formula	system	theory	remark	height above the topmost non-hydrogen atom of the adsorbate-free surface [Å]
pristine W(110)	F atom (bonded to Si, and to W of the surface; F-Si 1.70 Å, F-surface W 2.22 Å) of intact adsorbed SiF4, coverage 0.88 per nm²	r²SCAN+rVV10	partly dissociated, with a bond stretched by over 18%; at best metastable, as a reacted form is lower	2.2
α-cristobalite SiO2(101) with 4.9 single silanols per nm²	F atom (in ClF2; bonded to Cl; F-Cl 1.64 Å) of reacted ClF3 (split into ClF2HO (with OH from the slab, with no bond to the surface) and F (on Si)), coverage 0.61 per nm²	r²SCAN+rVV10	other products may be lower	3.6
Al2O3 (amorphous, 7.2 surface F per nm²)	Cl atom (in BCl2; bonded to B; Cl-B 1.84 Å) of reacted BCl3 (split into BCl2 (on O) and Cl (on Al)), coverage 0.90 per nm²	r²SCAN+rVV10	one small patch, and a learned potential made the glass; the surface is metastable, as it has a lower form; other products may be lower	-0.6
Ru(0001) surface with a 1/4 ML p(2×2) oxygen adlayer in hcp hollow sites	N atom (bonded to 2 C and Mo; N-C 1.45 to 1.46 Å, N-Mo 2.00 Å) of intact adsorbed Mo(NMe2)4, coverage 0.99 per nm²	r²SCAN+rVV10	partly dissociated, with a bond stretched by over 18%	2.8